formula & case & functional & remark & energy to dissolve nitrogen, consuming NH3 and producing H2O [eV per N] & change in vacuum-level offset upon doping (face nearer the dopants minus far face) [eV] \\
\hline
slab model of the antipolar orthorhombic Pbca HfO2 (001) surface (free-standing, 6 cation layers) & indexed on a 10.0 × 5.2 × 5.0 Å cell, bare, doped with 2 N for O and 1 O vacancy per 52 Å² cell, dopants in the outermost cation layer & PBEsol on r²SCAN+rVV10 geometries & not checked against measurements & 1.854 & -0.97 \\